First-principles data

When Co substitution for W at the (112)[1-10] symmetric tilt GB in C11b-type WSi2 (solute coverage of one atom per 0.82 nm²) is calculated with DFT-r2SCAN (remark: not checked against measurements), the min E_seg vs. substitutional solute in bulk WSi2 (E_seg < 0: segregation favored) is -0.52 eV.
When Cu substituting for W at the coincidence interface of tetragonal WSi2(110) with Ta-terminated WC-type TaN(0001) (solute coverage 1 atom per 0.71 nm², 4:9 coincidence cell, 0.2° rotation, TaN strained 3.1% and 2.3%) is calculated with RPBE (remark: not checked against measurements; an idealized interface, with no sites tried inside the TaN), the min E_seg vs. substitutional solute in bulk WSi2 (E_seg < 0: segregation favored) is -2.10 eV.